Crystal; Symmetry; Case; Theory; Remark; Result
MgAl2O4 spinel; -; free carriers (electrons); HSE06+SOC; -; "S at carrier concentration 1e+18 cm⁻³ and T = 900 K -515 uV/K; S at carrier concentration 1e+19 cm⁻³ and T = 900 K -319 uV/K; S at carrier concentration 1e+20 cm⁻³ and T = 900 K -140 uV/K"
AgTiF5; Immm; free carriers (electrons); r²SCAN+SOC; -; "S at carrier concentration 1e+18 cm⁻³ and T = 900 K -825 uV/K; S at carrier concentration 1e+19 cm⁻³ and T = 900 K -627 uV/K; S at carrier concentration 1e+20 cm⁻³ and T = 900 K -429 uV/K; S at carrier concentration 1e+21 cm⁻³ and T = 900 K -236 uV/K"
InAlSe2; I4/mcm; positive charge carriers (holes); r²SCAN+SOC; The undoped crystal's own electrons and holes change the coefficient by 10 μV/K or more up to 10²¹ per cm³ at 300 K, up to 10²¹ at 600 K and up to 10²¹ at 900 K, and the second set's often at heavier doping and lower temperature too. Those values, of which some even have their sign reversed, hang on the overlap, and on giving electrons and holes the same relaxation time. r2SCAN can close a real gap. HSE06 gives these bands no gap; "S at carrier concentration 1e+18 cm⁻³ and T = 900 K 1 uV/K; S at carrier concentration 1e+19 cm⁻³ and T = 900 K 2 uV/K; S at carrier concentration 1e+20 cm⁻³ and T = 900 K 14 uV/K; S at carrier concentration 1e+21 cm⁻³ and T = 900 K 62 uV/K"
CaScO(BO3); Pnma; free carriers (electrons); r²SCAN+SOC; -; "S at carrier concentration 1e+18 cm⁻³ and T = 900 K -766 uV/K; S at carrier concentration 1e+19 cm⁻³ and T = 900 K -568 uV/K; S at carrier concentration 1e+20 cm⁻³ and T = 900 K -370 uV/K; S at carrier concentration 1e+21 cm⁻³ and T = 900 K -176 uV/K"
Ag2AsPSe4; P1; free carriers (electrons); HSE06+SOC; -; "S at carrier concentration 1e+18 cm⁻³ and T = 900 K -707 uV/K; S at carrier concentration 1e+19 cm⁻³ and T = 900 K -509 uV/K; S at carrier concentration 1e+20 cm⁻³ and T = 900 K -316 uV/K; S at carrier concentration 1e+21 cm⁻³ and T = 900 K -141 uV/K"
Ba2(NO3)(OH)3; P-62m; positive charge carriers (holes); r²SCAN+SOC; -; "S at carrier concentration 1e+18 cm⁻³ and T = 900 K 831 uV/K; S at carrier concentration 1e+19 cm⁻³ and T = 900 K 633 uV/K; S at carrier concentration 1e+20 cm⁻³ and T = 900 K 436 uV/K; S at carrier concentration 1e+21 cm⁻³ and T = 900 K 249 uV/K"
n = 2 Ruddlesden–Popper Sr3Ti2O7; -; free carriers (electrons); r²SCAN+SOC; -; "S at carrier concentration 1e+18 cm⁻³ and T = 900 K -651 uV/K; S at carrier concentration 1e+19 cm⁻³ and T = 900 K -453 uV/K; S at carrier concentration 1e+20 cm⁻³ and T = 900 K -257 uV/K; S at carrier concentration 1e+21 cm⁻³ and T = 900 K -81 uV/K"
SrInF5; C2/c; free carriers (electrons); HSE06+SOC; -; "S at carrier concentration 1e+18 cm⁻³ and T = 900 K -574 uV/K; S at carrier concentration 1e+19 cm⁻³ and T = 900 K -377 uV/K; S at carrier concentration 1e+20 cm⁻³ and T = 900 K -189 uV/K"
Mg2AuGaSe4; I-42m; holes; r²SCAN+SOC; The undoped crystal's own electrons and holes change the coefficient by 10 μV/K or more up to 10¹⁸ per cm³ at 900 K, and the second set's often at heavier doping and lower temperature too. Those values hang on the gap, and on giving electrons and holes the same relaxation time. r2SCAN usually makes a gap too narrow. HSE06 gives these bands a gap of 1.85 eV; "S at carrier concentration 1e+18 cm⁻³ and T = 900 K 811 uV/K; S at carrier concentration 1e+19 cm⁻³ and T = 900 K 643 uV/K; S at carrier concentration 1e+20 cm⁻³ and T = 900 K 445 uV/K; S at carrier concentration 1e+21 cm⁻³ and T = 900 K 248 uV/K"
La3Ge3Cl2; C2/m; free carriers (electrons); r²SCAN+SOC; The undoped crystal's own electrons and holes change the coefficient by 10 μV/K or more up to 10²¹ per cm³ at 300 K, up to 10²¹ at 600 K and up to 10²¹ at 900 K, and the second set's often at heavier doping and lower temperature too. Those values hang on the overlap, and on giving electrons and holes the same relaxation time. r2SCAN can close a real gap. HSE06 gives these bands no gap; "S at carrier concentration 1e+18 cm⁻³ and T = 900 K -32 uV/K; S at carrier concentration 1e+19 cm⁻³ and T = 900 K -32 uV/K; S at carrier concentration 1e+20 cm⁻³ and T = 900 K -31 uV/K; S at carrier concentration 1e+21 cm⁻³ and T = 900 K -26 uV/K"
Cs2YbCl4; I4/mmm; free carriers (electrons); r²SCAN+SOC; The undoped crystal's own electrons and holes change the coefficient by 10 μV/K or more up to 10¹⁹ per cm³ at 600 K and up to 10²⁰ at 900 K, and the second set's often at heavier doping and lower temperature too. Those values hang on the gap, and on giving electrons and holes the same relaxation time. r2SCAN usually makes a gap too narrow. HSE06 gives these bands a gap of 2.19 eV; "S at carrier concentration 1e+18 cm⁻³ and T = 900 K -193 uV/K; S at carrier concentration 1e+19 cm⁻³ and T = 900 K -190 uV/K; S at carrier concentration 1e+20 cm⁻³ and T = 900 K -162 uV/K; S at carrier concentration 1e+21 cm⁻³ and T = 900 K -72 uV/K"
rock-salt RbCl; -; free carriers (electrons); r²SCAN+SOC; -; "S at carrier concentration 1e+18 cm⁻³ and T = 900 K -529 uV/K; S at carrier concentration 1e+19 cm⁻³ and T = 900 K -332 uV/K; S at carrier concentration 1e+20 cm⁻³ and T = 900 K -152 uV/K"
Zn5In2S8; I-4m2; positive charge carriers (holes); r²SCAN+SOC; -; "S at carrier concentration 1e+18 cm⁻³ and T = 900 K 763 uV/K; S at carrier concentration 1e+19 cm⁻³ and T = 900 K 564 uV/K; S at carrier concentration 1e+20 cm⁻³ and T = 900 K 367 uV/K; S at carrier concentration 1e+21 cm⁻³ and T = 900 K 175 uV/K"
ScAlWO6; P-31c; positive charge carriers (holes); r²SCAN+SOC; -; "S at carrier concentration 1e+18 cm⁻³ and T = 900 K 855 uV/K; S at carrier concentration 1e+19 cm⁻³ and T = 900 K 657 uV/K; S at carrier concentration 1e+20 cm⁻³ and T = 900 K 459 uV/K; S at carrier concentration 1e+21 cm⁻³ and T = 900 K 262 uV/K"
AgCuAl2Te4; I-42m; positive charge carriers (holes); HSE06+SOC; -; "S at carrier concentration 1e+18 cm⁻³ and T = 900 K 622 uV/K; S at carrier concentration 1e+19 cm⁻³ and T = 900 K 426 uV/K; S at carrier concentration 1e+20 cm⁻³ and T = 900 K 246 uV/K; S at carrier concentration 1e+21 cm⁻³ and T = 900 K 113 uV/K"
BaCu2O2; I41/amd; electrons; HSE06+SOC; -; "S at carrier concentration 1e+18 cm⁻³ and T = 900 K -525 uV/K; S at carrier concentration 1e+19 cm⁻³ and T = 900 K -329 uV/K; S at carrier concentration 1e+20 cm⁻³ and T = 900 K -149 uV/K"
TiGeTe4; Cmc2_1; positive charge carriers (holes); r²SCAN+SOC; The undoped crystal's own electrons and holes change the coefficient by 10 μV/K or more up to 10¹⁸ per cm³ at 300 K, up to 10¹⁹ at 600 K and up to 10²⁰ at 900 K, and the second set's often at heavier doping and lower temperature too. Those values hang on the gap, and on giving electrons and holes the same relaxation time. r2SCAN usually makes a gap too narrow. HSE06 gives these bands a gap of 0.61 eV; "S at carrier concentration 1e+18 cm⁻³ and T = 900 K 54 uV/K; S at carrier concentration 1e+19 cm⁻³ and T = 900 K 86 uV/K; S at carrier concentration 1e+20 cm⁻³ and T = 900 K 205 uV/K; S at carrier concentration 1e+21 cm⁻³ and T = 900 K 102 uV/K"
AuN2Te; P-1; positive charge carriers (holes); r²SCAN+SOC; The undoped crystal's own electrons and holes change the coefficient by 10 μV/K or more up to 10¹⁸ per cm³ at 600 K and up to 10¹⁹ at 900 K, and the second set's often at heavier doping and lower temperature too. Those values hang on the gap, and on giving electrons and holes the same relaxation time. r2SCAN usually makes a gap too narrow. HSE06 gives these bands a gap of 1.13 eV; "S at carrier concentration 1e+18 cm⁻³ and T = 900 K 48 uV/K; S at carrier concentration 1e+19 cm⁻³ and T = 900 K 390 uV/K; S at carrier concentration 1e+20 cm⁻³ and T = 900 K 243 uV/K; S at carrier concentration 1e+21 cm⁻³ and T = 900 K 75 uV/K"
BaTaO2N; P4/mmm; positive charge carriers (holes); r²SCAN+SOC; The undoped crystal's own electrons and holes change the coefficient by 10 μV/K or more up to 10¹⁹ per cm³ at 900 K, and the second set's often at heavier doping and lower temperature too. Those values hang on the gap, and on giving electrons and holes the same relaxation time. r2SCAN usually makes a gap too narrow. HSE06 gives these bands a gap of 1.43 eV; "S at carrier concentration 1e+18 cm⁻³ and T = 900 K 174 uV/K; S at carrier concentration 1e+19 cm⁻³ and T = 900 K 475 uV/K; S at carrier concentration 1e+20 cm⁻³ and T = 900 K 323 uV/K; S at carrier concentration 1e+21 cm⁻³ and T = 900 K 184 uV/K"
MgCd4Se5; I-4; positive charge carriers (holes); r²SCAN+SOC; -; "S at carrier concentration 1e+18 cm⁻³ and T = 900 K 696 uV/K; S at carrier concentration 1e+19 cm⁻³ and T = 900 K 498 uV/K; S at carrier concentration 1e+20 cm⁻³ and T = 900 K 304 uV/K; S at carrier concentration 1e+21 cm⁻³ and T = 900 K 136 uV/K"
benitoite (BaTiSi3O9); -; positive charge carriers (holes); HSE06+SOC; -; "S at carrier concentration 1e+18 cm⁻³ and T = 900 K 796 uV/K; S at carrier concentration 1e+19 cm⁻³ and T = 900 K 598 uV/K; S at carrier concentration 1e+20 cm⁻³ and T = 900 K 399 uV/K; S at carrier concentration 1e+21 cm⁻³ and T = 900 K 202 uV/K"
Li14P2O3N6; P-3; electrons; r²SCAN+SOC; -; "S at carrier concentration 1e+18 cm⁻³ and T = 900 K -680 uV/K; S at carrier concentration 1e+19 cm⁻³ and T = 900 K -483 uV/K; S at carrier concentration 1e+20 cm⁻³ and T = 900 K -296 uV/K; S at carrier concentration 1e+21 cm⁻³ and T = 900 K -140 uV/K"
Mg2B24C; P-4n2; free carriers (electrons); HSE06+SOC; -; "S at carrier concentration 1e+18 cm⁻³ and T = 900 K -624 uV/K; S at carrier concentration 1e+19 cm⁻³ and T = 900 K -426 uV/K; S at carrier concentration 1e+20 cm⁻³ and T = 900 K -240 uV/K; S at carrier concentration 1e+21 cm⁻³ and T = 900 K -104 uV/K"
Ag2BeSnS4; I-4; holes; r²SCAN+SOC; -; "S at carrier concentration 1e+18 cm⁻³ and T = 900 K 800 uV/K; S at carrier concentration 1e+19 cm⁻³ and T = 900 K 606 uV/K; S at carrier concentration 1e+20 cm⁻³ and T = 900 K 408 uV/K; S at carrier concentration 1e+21 cm⁻³ and T = 900 K 209 uV/K"
Li8CeO6; R-3; free carriers (electrons); r²SCAN+SOC; The electrons are so heavy that they may hop rather than move in bands, which the calculation assumes; "S at carrier concentration 1e+18 cm⁻³ and T = 900 K -876 uV/K; S at carrier concentration 1e+19 cm⁻³ and T = 900 K -678 uV/K; S at carrier concentration 1e+20 cm⁻³ and T = 900 K -480 uV/K; S at carrier concentration 1e+21 cm⁻³ and T = 900 K -282 uV/K"
AgCu2PSe4; I-42m; electrons; r²SCAN+SOC; The undoped crystal's own electrons and holes change the coefficient by 10 μV/K or more up to 10¹⁹ per cm³ at 900 K, and the second set's often at heavier doping and lower temperature too. Those values hang on the gap, and on giving electrons and holes the same relaxation time. r2SCAN usually makes a gap too narrow. HSE06 gives these bands a gap of 1.22 eV; "S at carrier concentration 1e+18 cm⁻³ and T = 900 K -215 uV/K; S at carrier concentration 1e+19 cm⁻³ and T = 900 K -273 uV/K; S at carrier concentration 1e+20 cm⁻³ and T = 900 K -182 uV/K; S at carrier concentration 1e+21 cm⁻³ and T = 900 K -102 uV/K"
InSe; I4/mmm; positive charge carriers (holes); r²SCAN+SOC; The undoped crystal's own electrons and holes change the coefficient by 10 μV/K or more up to 10²⁰ per cm³ at 300 K, up to 10²⁰ at 600 K and up to 10²⁰ at 900 K, and the second set's often at heavier doping and lower temperature too. Those values, of which some even have their sign reversed, hang on the overlap, and on giving electrons and holes the same relaxation time. r2SCAN can close a real gap. HSE06 gives these bands a gap of 0.13 eV; "S at carrier concentration 1e+18 cm⁻³ and T = 900 K -26 uV/K; S at carrier concentration 1e+19 cm⁻³ and T = 900 K -22 uV/K; S at carrier concentration 1e+20 cm⁻³ and T = 900 K 26 uV/K; S at carrier concentration 1e+21 cm⁻³ and T = 900 K 102 uV/K"
SrNi2S4; P2_1/m; positive charge carriers (holes); r²SCAN+SOC; The undoped crystal's own electrons and holes change the coefficient by 10 μV/K or more up to 10¹⁹ per cm³ at 600 K and up to 10²⁰ at 900 K, and the second set's often at heavier doping and lower temperature too. Those values, of which some even have their sign reversed, hang on the gap, and on giving electrons and holes the same relaxation time. r2SCAN usually makes a gap too narrow; "S at carrier concentration 1e+18 cm⁻³ and T = 900 K -347 uV/K; S at carrier concentration 1e+19 cm⁻³ and T = 900 K -242 uV/K; S at carrier concentration 1e+20 cm⁻³ and T = 900 K 372 uV/K; S at carrier concentration 1e+21 cm⁻³ and T = 900 K 252 uV/K"
Ca3AsN; Pm-3m; positive charge carriers (holes); r²SCAN+SOC; The undoped crystal's own electrons and holes change the coefficient by 10 μV/K or more up to 10¹⁸ per cm³ at 900 K, and the second set's often at heavier doping and lower temperature too. Those values hang on the gap, and on giving electrons and holes the same relaxation time. r2SCAN usually makes a gap too narrow. HSE06 gives these bands a gap of 1.44 eV; "S at carrier concentration 1e+18 cm⁻³ and T = 900 K 582 uV/K; S at carrier concentration 1e+19 cm⁻³ and T = 900 K 401 uV/K; S at carrier concentration 1e+20 cm⁻³ and T = 900 K 219 uV/K; S at carrier concentration 1e+21 cm⁻³ and T = 900 K 87 uV/K"
BaTi2O5; C2; holes; r²SCAN+SOC; -; "S at carrier concentration 1e+18 cm⁻³ and T = 900 K 748 uV/K; S at carrier concentration 1e+19 cm⁻³ and T = 900 K 550 uV/K; S at carrier concentration 1e+20 cm⁻³ and T = 900 K 352 uV/K; S at carrier concentration 1e+21 cm⁻³ and T = 900 K 158 uV/K"
SnICl; Pnma; holes; HSE06+SOC; -; "S at carrier concentration 1e+18 cm⁻³ and T = 900 K 773 uV/K; S at carrier concentration 1e+19 cm⁻³ and T = 900 K 575 uV/K; S at carrier concentration 1e+20 cm⁻³ and T = 900 K 376 uV/K; S at carrier concentration 1e+21 cm⁻³ and T = 900 K 179 uV/K"
CuSc5S8; F-43m; positive charge carriers (holes); HSE06+SOC; -; "S at carrier concentration 1e+18 cm⁻³ and T = 900 K 781 uV/K; S at carrier concentration 1e+19 cm⁻³ and T = 900 K 582 uV/K; S at carrier concentration 1e+20 cm⁻³ and T = 900 K 384 uV/K; S at carrier concentration 1e+21 cm⁻³ and T = 900 K 188 uV/K"